## CdMnTe2 (I-42d), at 1.5 GPa
PET-OMat-S (machine-learned potential) results
H − H(P3m1): -10.30 meV per atom

## MoRe (R-3m), at 16 GPa
DFT-r2SCAN results
remark: doubtful: it includes the strain energy of another functional's geometry
H − H(P3m1): -10.21 meV per atom